Computed values

short-circuited Pt(110)/Hf<sub>0.5</sub>Zr<sub>0.5</sub>O<sub>2</sub>(001)/Pt(110) capacitor with a monoclinic (P21/c) film, 8 cation planes thick, ordered alloy, clamped to the polar phase's lattice, twofold axis a along the polar phase's long axis, fcc Pt strained to fit the film, abrupt single-domain model; PBEsol on r2SCAN+rVV10 geometries (remark: not checked against measurements; the electrode is strained by up to 5.7%; an electrode reconstructed); out-of-plane electric field in the film (magnitude) 0.0 MV/cm
a shorted capacitor of polar (Pca21) Hf0.5Zr0.5O2 (001) between W(110) electrodes, 8 cation planes thick, ordered alloy, bcc W strained to fit the film, single domain, polarization counted from cubic fluorite, with Ga in place of all the outermost cations and 1/2 O removed for each outermost cation at its top interface, polarized away from the top interface; PBEsol on r2SCAN+rVV10 geometries (remark: not checked against measurements; an interface reacted); out-of-plane electric field in the film (negative if it opposes the polarization) -4.7 MV/cm
orthorhombic (Pca2_1) Hf<sub>0.5</sub>Zr<sub>0.5</sub>O<sub>2</sub>(001) ferroelectric capacitor with Mo(110) electrodes at zero bias, 8 cation planes thick, ordered alloy, bcc Mo strained to fit the film, abrupt single-domain model, polarization counted from cubic fluorite, with 1/2 O added and 1/2 H added for each outermost cation at its top interface, polarized away from the top interface; PBEsol on r2SCAN+rVV10 geometries (remark: not checked against measurements); out-of-plane electric field in the film (negative if it opposes the polarization) -1.2 MV/cm